Calculated properties

Mg-substituted GaP (F-43m, 1.56% Mg occupancy on the Ga site, 3.9×10²⁰ cm⁻³), periodic dopants in charge state q = 0, undoped lattice parameters from r2SCAN | r²SCAN (remark: not checked against measurements) | mean linear lattice strain if the cell were freed: 0.088 % | linear lattice strain per dopant density: 2.29 Å³ | calculated change in the band gap from the dopants' lattice strain alone: 0.004 eV
anatase-phase TiO2 (space group I41/amd) with 3.12% of the Ti atoms replaced by Ce (9.1×10²⁰ cm⁻³), periodic dopants in charge state q = 0, undoped lattice parameters from r2SCAN | r²SCAN (remark: not checked against measurements) | mean linear lattice strain if the cell were freed: 0.548 % | lattice strain along c if the cell were freed: 0.958 % | lattice strain perpendicular to c if the cell were freed: 0.343 % | linear lattice strain per dopant density: 5.99 Å³ | calculated change in the band gap from the dopants' lattice strain alone: 0.004 eV
heavily tin-doped BP (F-43m, 1.3×10²¹ dopant atoms/cm³ on 3.12% of the boron sites), periodic dopants in charge state q = 0, undoped lattice parameters from r2SCAN | r²SCAN (remark: not checked against measurements) | mean linear lattice strain if the cell were freed: 0.977 % | linear lattice strain per dopant density: 7.30 Å³ | calculated change in the band gap from the dopants' lattice strain alone: 0.040 eV
β polymorph of Ga2O3 (C2/m) with 6.3×10²⁰ vanadium atoms per cm³ in place of 1.67% of its gallium atoms, dopants neutral and periodically repeated, 6-fold coordinated by O, cell held at the undoped r2SCAN lattice | r²SCAN (remark: not checked against measurements) | mean linear lattice strain if the cell were freed: 0.036 % | lattice strain along a if the cell were freed: 0.021 % | lattice strain along b if the cell were freed: 0.055 % | lattice strain normal to a and b if the cell were freed: 0.032 % | linear lattice strain per dopant density: 0.57 Å³ | calculated change in the band gap from the dopants' lattice strain alone: -0.008 eV
Ge-substituted GaSb (F-43m, 1.56% Ge occupancy on the Sb site, 2.7×10²⁰ cm⁻³), host at its undoped r2SCAN+rVV10 lattice constants, with regularly spaced neutral dopants | r²SCAN | mean linear lattice strain if the cell were freed: -0.122 % | linear lattice strain per dopant density: -4.43 Å³
MgZnO2:Mo (space group Pmc2₁) with Mo substituting 12.5% of Zn, [Mo_Zn] = 2.6×10²¹ cm⁻³, ordered alloy, periodic array of neutral dopants, at the undoped r2SCAN lattice, site symmetry m | r²SCAN (remark: not checked against measurements; the host is distorted throughout the cell; another form is close in energy, and other methods may prefer it) | mean linear lattice strain if the cell were freed: 0.624 % | lattice strain along a if the cell were freed: 0.395 % | lattice strain along b if the cell were freed: 0.026 % | lattice strain along c if the cell were freed: 1.451 % | linear lattice strain per dopant density: 2.36 Å³ | calculated change in the band gap from the dopants' lattice strain alone: -0.071 eV